First-principles data

Ag4Li4S3O (space group Imm2) by revPBE+D3(BJ) (remark: doubtful: it includes the strain energy of another functional's geometry) => energy of mixing from LiAgO and LiAgS in the I4/mmm structure 35.17 meV/atom